YAg3Se3 (R-3) by r2SCAN meta-GGA => electron effective mass for density of states calculations 0.17 mₑ, effective density of states for electrons at T = 300 K 1.8e+18 cm⁻³, energy separation to the next conduction band 1.49 eV, effective mass of a hole (m*h) 0.68 mₑ, mdh* 3.0 mₑ, valence band effective density of states Nv at 300 K 1.3e+20 cm⁻³
Na₃CmCl₆ (R3) by r²SCAN+rVV10 => electron effective mass for density of states calculations 27 mₑ, effective density of states for electrons at T = 300 K 3.5e+21 cm⁻³, energy difference from the first conduction band to the next with the same spin 0.11 eV, absolute energy difference between the majority- and minority-spin conduction band edges 1.27 eV, effective mass of a hole (m*h) 4.7 mₑ, mdh* 3.3 mₑ
NpSb₂O₆ (C2/m) by r²SCAN+rVV10 => electron effective mass for density of states calculations 29 mₑ, effective density of states for electrons at T = 300 K 3.8e+21 cm⁻³, energy difference from the first conduction band to the next with the same spin 0.26 eV, effective mass of a hole (m*h) 1.2 mₑ, hole effective mass parallel to the layers 1.2 mₑ, mdh* 1.3 mₑ
CaSnS₂ (P2₁/c) by r2SCAN meta-GGA => electron effective mass for density of states calculations 0.82 mₑ, effective density of states for electrons at T = 300 K 1.8e+19 cm⁻³, energy separation to the next conduction band 0.20 eV, effective mass of a hole (m*h) 0.22 mₑ, mdh* 0.34 mₑ, valence band effective density of states Nv at 300 K 4.9e+18 cm⁻³
Cs₃PdS₂ (R3̄c) by r²SCAN+rVV10 => electron effective mass for density of states calculations 5.1 mₑ, effective density of states for electrons at T = 300 K 2.9e+20 cm⁻³, energy difference from the first conduction band to the next with the same spin 0.00 eV, absolute energy difference between the majority- and minority-spin conduction band edges 2.18 eV, effective mass of a hole (m*h) 9.6 mₑ, mdh* 6.1 mₑ
K₂TeSe₂ (Cmc2₁) by r²SCAN+rVV10 => electron effective mass for density of states calculations 1.3 mₑ, effective density of states for electrons at T = 300 K 3.6e+19 cm⁻³, energy separation to the next conduction band 0.18 eV, effective mass of a hole (m*h) 0.70 mₑ, mdh* 1.1 mₑ, valence band effective density of states Nv at 300 K 3e+19 cm⁻³
Na5InCl6 (C2/m) by r²SCAN+rVV10 => electron effective mass for density of states calculations 1.1 mₑ, effective density of states for electrons at T = 300 K 2.8e+19 cm⁻³, energy separation to the next conduction band 0.78 eV, effective mass of a hole (m*h) 4.4 mₑ, mdh* 11 mₑ, valence band effective density of states Nv at 300 K 9.7e+20 cm⁻³
K₄OI₂ (I4/mmm) by r²SCAN+rVV10 => electron effective mass for density of states calculations 0.36 mₑ, effective density of states for electrons at T = 300 K 5.4e+18 cm⁻³, energy separation to the next conduction band 0.99 eV, effective mass of a hole (m*h) 2.1 mₑ, mdh* 6.5 mₑ, valence band effective density of states Nv at 300 K 4.2e+20 cm⁻³
LiAg₂BrCl₂ (Cmc2₁) by r²SCAN+rVV10 => electron effective mass for density of states calculations 0.42 mₑ, effective density of states for electrons at T = 300 K 6.7e+18 cm⁻³, energy separation to the next conduction band 2.36 eV, effective mass of a hole (m*h) 2.8 mₑ, mdh* 4.2 mₑ, valence band effective density of states Nv at 300 K 2.2e+20 cm⁻³
LiYGe2O6 (C2/c) by r2SCAN meta-GGA => electron effective mass for density of states calculations 0.47 mₑ, effective density of states for electrons at T = 300 K 8.1e+18 cm⁻³, energy separation to the next conduction band 1.62 eV, effective mass of a hole (m*h) 4.1 mₑ, mdh* 4.7 mₑ, valence band effective density of states Nv at 300 K 2.5e+20 cm⁻³
BiAl₂Te₄ (I4/m) by r²SCAN+rVV10 => electron effective mass for density of states calculations 2.0 mₑ, effective density of states for electrons at T = 300 K 7.2e+19 cm⁻³, energy difference from the first conduction band to the next with the same spin 1.11 eV, effective mass of a hole (m*h) 0.80 mₑ, mdh* 2.2 mₑ, valence band effective density of states Nv at 300 K 7.9e+19 cm⁻³
Mn(NH3)2Br2 (C2/m) by r²SCAN+U+rVV10 => electron effective mass for density of states calculations 0.36 mₑ, effective density of states for electrons at T = 300 K 5.4e+18 cm⁻³, energy difference from the first conduction band to the next with the same spin 0.33 eV, effective mass of a hole (m*h) 3.9 mₑ, mdh* 8.6 mₑ, valence band effective density of states Nv at 300 K 6.3e+20 cm⁻³
KYMgCl₆ (P3̄1c) by r²SCAN+rVV10 => electron effective mass for density of states calculations 7.1 mₑ, effective density of states for electrons at T = 300 K 4.8e+20 cm⁻³, energy separation to the next conduction band 0.00 eV, effective mass of a hole (m*h) 7.4 mₑ, mdh* 13 mₑ, valence band effective density of states Nv at 300 K 1.2e+21 cm⁻³
CsFe(SeO₃)(SeO₄) (R32) by r²SCAN+U => electron effective mass for density of states calculations 11 mₑ, effective density of states for electrons at T = 300 K 9.1e+20 cm⁻³, energy difference from the first conduction band to the next with the same spin 0.00 eV, effective mass of a hole (m*h) 42 mₑ, mdh* 26 mₑ, valence band effective density of states Nv at 300 K 3.3e+21 cm⁻³
CuMgF₆ (R3̄) by r2SCAN meta-GGA => electron effective mass for density of states calculations 26 mₑ, effective density of states for electrons at T = 300 K 3.4e+21 cm⁻³, energy difference from the first conduction band to the next with the same spin 0.61 eV, mdh* 30 mₑ, valence band effective density of states Nv at 300 K 4.1e+21 cm⁻³, energy separation to the next valence band of the same spin 0.09 eV
DyCuS₂ (Pnma) by r2SCAN meta-GGA => electron effective mass for density of states calculations 2.3 mₑ, effective density of states for electrons at T = 300 K 8.6e+19 cm⁻³, energy separation to the next conduction band 0.00 eV, effective mass of a hole (m*h) 1.1 mₑ, mdh* 1.1 mₑ, valence band effective density of states Nv at 300 K 3e+19 cm⁻³